Calculated properties

InGaZnO₄ quenched into the amorphous state at 3 K ps⁻¹, O atom (bonded to 1 In and 3 Zn; 3.56 Å from the defect) at interstitial H (charge -1; as a hydroxyl; nearest metals Ga at 2.4 Å, Zn at 2.5 Å, Ga at 2.5 Å, Zn at 2.7 Å and Zn at 2.8 Å) by r2SCAN (remark: not checked against measurements; a learned potential made the glass; it may ionize in a larger cell; metals trap two of the electrons, and in HSE06 such forms are almost never as stable as charge +1; includes a lasting rearrangement of the glass; without the cell's charged background, about 0.2 eV higher per unit of positive charge; with the core hole its sign may differ) → O 1s binding energy shift in the initial-state approximation, relative to the O mean in the pristine film -0.12 eV, O 1s BE shift (initial state only, same atom, defective minus pristine) -0.15 eV